Simulation summary

1. amorphous GaZnO_x (Ga/Zn = 1/2), Zn atom (bonded to 4 O; 3.94 Å from the defect) at an O vacancy holding one H (charge -1; as H on metal; the missing O was bonded to 4 Zn; nearest metals Zn at 1.8 Å, Zn at 1.8 Å, Zn at 2.0 Å, Zn at 2.2 Å and Ga at 3.1 Å): DFT (r2SCAN) (remark: not checked against measurements; a learned potential made the glass; it may ionize in a larger cell; metals trap two of the electrons, and in HSE06 such forms are almost never as stable as charge +1; without the cell's charged background, about 0.2 eV higher per unit of positive charge; with the core hole its sign may differ) Zn 1s binding energy shift without final-state effects, relative to the Zn average in the defect-free film -0.48 eV, ΔE_B(Zn 1s, initial state) with respect to the same site in the defect-free cell -0.01 eV
2. amorphous In-Zn oxide (In:Zn = 1:2), Zn atom (neighbours O at 1.94, 2.02, 2.03, 2.06 and 2.29 Å; nearest metal Zn at 2.97 Å; 2.92 Å from the defect) at interstitial H (charge +1; as a hydroxyl; nearest metals Zn at 2.3 Å, Zn at 2.5 Å, In at 2.7 Å, In at 2.7 Å and In at 2.7 Å): DFT (r2SCAN) (remark: not checked against measurements; a learned potential made the glass; without the cell's charged background, about 0.2 eV higher per unit of positive charge; with the core hole its sign may differ) Zn 1s binding energy shift without final-state effects, relative to the Zn average in the defect-free film -0.25 eV, ΔE_B(Zn 1s, initial state) with respect to the same site in the defect-free cell 0.31 eV
3. amorphous In-Ga-Zn oxide (In:Ga:Zn = 2:1:3), Zn atom (bonded to 4 O; to 5 O without the defect; 2.56 Å from the defect) at an O vacancy with one H 2.2 Å away (charge -1; as H on metal; the missing O was bonded to 1 Ga and 2 Zn; the metals nearest to the vacant site are In at 1.6 Å, In at 1.8 Å, Ga at 2.5 Å, Zn at 2.6 Å and Zn at 3.2 Å): DFT (r2SCAN) (remark: not checked against measurements; a learned potential made the glass; the structure isn't a minimum in HSE06; metals trap two of the electrons, and in HSE06 such forms are almost never as stable as charge +1; includes a lasting rearrangement of the glass; without the cell's charged background, about 0.2 eV higher per unit of positive charge; with the core hole its sign may differ) Zn 1s binding energy shift without final-state effects, relative to the Zn average in the defect-free film 0.17 eV, ΔE_B(Zn 1s, initial state) with respect to the same site in the defect-free cell 0.28 eV